Crystal & Space group & Case & Functional & Remark & Result \\
\hline
RhCl(CO)2* + O* → RhCl(CO)* + CO2* on Rh(211) & - & - & rev-vdW-DF2 & this method puts whole depositions too far uphill & energy of reaction with all species adsorbed separately 0.11 eV \\
AlCl3 on Si(111) terminated by one F atom per surface Si atom & - & 0.87 intact molecules per nm² & RPA@PBEsol//r2SCAN+rVV10 & not checked against measurements; an idealized termination; counts from the monomer, though the vapour can be largely dimers & E_ads (negative for stable adsorption) -0.42 eV \\
a-InGaZnO (In:Ga:Zn = 1:2:1) with one O atom replaced by N & - & site: O, original neighbors: Ga 1.84 Å, Ga 1.93 Å, In 2.10 Å, Zn 2.30 Å & HSE06 (relaxed in HSE06) & a learned potential made the glass; not checked against measurements, and a related check on crystals missed; one site in one model & correlation energy U including structural relaxation -1.17 eV \\
a-InGaZnO4 (6.9 OH/nm²) & - & tetrakis(dimethylamido)hafnium adsorbed on a full inhibitor layer of (dimethylamino)trimethylsilane (bound by SiMe3(NMe2) + H* → SiC3H9* + C2H7N; 3.4 per nm²), less one molecule per cell,, cell footprint 1.16 nm² & transition-state theory on r2SCAN+rVV10 & not checked against measurements; one patch of a glass that a learned potential made; the slab has a lower form; with estimated vibrations & Arrhenius E_des for intact molecular desorption at 250 °C 0.69 eV; log10 of the prefactor of molecular desorption in s⁻¹ at 250 °C 19.1; lg(k_des/s⁻¹), molecular desorption, T = 150 °C 10.9; lg(k_des/s⁻¹), molecular desorption, T = 250 °C 12.5 \\
NbSi2 & P6222 & free-standing 0.84 nm diameter [2-1-10] nanowire, 18 atoms per repeat, as Nb6Si12 & r²SCAN & not checked against measurements; partly reconstructed from the ideal cut & energy ΔE above the bulk crystalline phase (T = 0 K) 0.869 eV per atom; energy relative to bulk, normalised to the nominal surface area (T = 0 K) 1.99 J/m² \\
Al3 V1(103) slab & I4/mmm & outer planes as cut: Al/Al/Al/V at depths of 0.0/0.6/1.1/1.7 Å, axes: 3.8 × 3.8 × 8.3 Å & RPBE//rev-vdW-DF2 & not checked against measurements & vacuum work function 3.72 eV \\
monoclinic (P21/c) Hf0.5Zr0.5O2 with Gd on 6.25% of the cation sites and compensating vacancies on 1.56% of the O sites & - & clamped to the polar phase's (001) plane at 0% biaxial strain, in its own lowest orientation, one quasi-random Hf15Zr15Gd2O63 cell & r2SCAN+rVV10 & - & Born effective charge Z* of Gd (average) 3.95 e; Born effective charge Z* of Hf (average) 5.14 e; Born effective charge Z* of Zr (average) 5.23 e; Born effective charge Z* of O (average) -2.59 e \\
Mo1 P1 & P-6m2 & self-supporting film (orientation (0001), thickness 1.11 nm), 7-atomic-layer slab with two P-terminated surfaces & RPBE on rescaled r2SCAN geometries & not checked against measurements & per-atom excess energy E_exc vs. bulk (0 K, extra atoms vs. black P) 0.174 eV per atom; 0 K surface excess energy per nominal area with a black phosphorus reservoir for off-stoichiometric atoms 1.06 J/m² \\